Calculated properties

HSE predicts that a Si vacancy near the interface of Si3N4 on Si(001) (3.8 Å into the Si from interface 2, at a site bonded to 4 Si) (remark: one site in one model; shallow levels aren't counted; includes a wider rearrangement of the stack) has a thermodynamically stable charge state with the Fermi level at the Si valence band maximum of 0.00 e and a stable charge q with the Fermi energy at the bottom of the Si conduction band of -1 e.
HISS predicts that interstitial H near the interface of SiO2 on Si(001) under 1.5% biaxial compression (site in a-SiO2 at 5.7 Å from interface no. 1, bound to 1 O in the +1 state and to 1 Si in the -1 state) (remark: one site in one model; shallow levels aren't counted) has a thermodynamically stable charge state with the Fermi level at the Si valence band maximum of 1 e and a stable charge q with the Fermi energy at the bottom of the Si conduction band of -1 e.
HSE predicts that an O vacancy near the interface of HfO2/SiO2 on Si(001) (2.6 Å into the amorphous SiO2 from interface 3, the second interface of SiO2 with HfO2, at a site bonded to 1 Hf + 1 Si) (remark: one site in one model; shallow levels aren't counted) has a thermodynamically stable charge state with the Fermi level at the Si valence band maximum of 2 e and a stable charge q with the Fermi energy at the bottom of the Si conduction band of 0.00 e.
TASK predicts that interstitial H near the Si4O5N2/Si(001) interface (bonded to 1 Si (charge +1) or 1 Si (charge -1), 0.4 Å into Si from interface 2) (remark: one site in one model; shallow levels aren't counted) has a thermodynamically stable charge state with the Fermi level at the Si valence band maximum of 1 e and a stable charge q with the Fermi energy at the bottom of the Si conduction band of -1 e.